First-principles data

Task: estimate the hybrid DFT (HSE06) result for monoclinic Ca2PtIrO6 (calcium platinum iridium oxide) [C2/m].
Answer: calculated E_g 1.5 eV

Task: estimate the DFT (r2SCAN) result for tetragonal intermetallic CaY2In [P4/mmm].
Answer: calculated E_g 0.0 eV

Q: What does hybrid DFT (HSE06) give for orthorhombic BaPbMnS3 (barium lead manganese sulfide) [Cmcm]?
A: The calculated E_g is 2.3 eV.

Q: What does hybrid DFT (HSE06) give for monoclinic Na2Cr2US6 (sodium chromium uranium sulfide) [C2/m]?
A: The calculated E_g is 1.8 eV.

Task: estimate the DFT (r2SCAN) result for hexagonal MnRhGe (manganese rhodium germanide) [P63/mmc].
Answer: calculated E_g 0.0 eV

Q: What does hybrid DFT (HSE06) give for monoclinic NaAc2TaO6 (sodium actinium tantalum oxide) [P21/c]?
A: The calculated E_g is 5.8 eV.

Q: What does hybrid DFT (HSE06) give for monoclinic C10H12CoN2O6S [C2/c]?
A: The calculated E_g is 3.8 eV.

Q: What does hybrid DFT (HSE06) give for monoclinic Ag2Ge3Te4 [C2/m]?
A: The calculated E_g is 0.6 eV.

Task: estimate the DFT (r2SCAN) result for Y2PdSn4 [Amm2].
Answer: calculated E_g 0.0 eV

Q: What does hybrid DFT (HSE06) give for triclinic Mn2FeGaO6 (manganese iron gallium oxide) [P1]?
A: The calculated E_g is 1.8 eV.

Task: estimate the DFT (r2SCAN) result for LiZrIrSn [F-43m].
Answer: calculated E_g 1.8 eV

Task: estimate the hybrid DFT (HSE06) result for triclinic BaLaF6 (barium lanthanum fluoride) [P-1].
Answer: calculated E_g 2.8 eV

Q: What does DFT (r2SCAN) give for orthorhombic Ce3Rh4Si4 (cerium rhodium silicide) [Immm]?
A: The calculated E_g is 0.0 eV.

Q: What does DFT (r2SCAN) give for monoclinic intermetallic LaMnAl11 [C2/m]?
A: The calculated E_g is 0.0 eV.

Q: What does DFT (r2SCAN) give for rhombohedral intermetallic Zr3TiZn8 [R3m]?
A: The calculated E_g is 0.0 eV.

Task: estimate the DFT (r2SCAN) result for monoclinic Y2Pt6Si (yttrium platinum silicide) [C2/m].
Answer: calculated E_g 0.0 eV

Task: estimate the hybrid DFT (HSE06) result for cubic BaSr2O (barium strontium oxide) [Fd-3m].
Answer: calculated E_g 0.0 eV

Q: What does r2SCAN+U give for orthorhombic PbLaFe2O6 (lead lanthanum iron oxide) [Imm2]?
A: The calculated E_g is 0.0 eV.

Q: What does DFT (r2SCAN) give for tetragonal intermetallic Ag7Al [P4/mmm]?
A: The calculated E_g is 0.0 eV.

Q: What does hybrid DFT (HSE06) give for monoclinic Na3LaU2Se6 (sodium lanthanum uranium selenide) [C2/m]?
A: The calculated E_g is 0.8 eV.

Q: What does DFT (r2SCAN) give for cubic intermetallic TiRhCuZn [F-43m]?
A: The calculated E_g is 0.0 eV.

Task: estimate the DFT (r2SCAN) result for tetragonal intermetallic Hf2TiAl [P4/mmm].
Answer: calculated E_g 0.0 eV

Task: estimate the hybrid DFT (HSE06) result for monoclinic LiOsO4 (lithium osmium oxide) [P2/c].
Answer: calculated E_g 0.0 eV

Q: What does hybrid DFT (HSE06) give for tetragonal Li2PbCl4 (lithium lead chloride) [I-42d]?
A: The calculated E_g is 4.3 eV.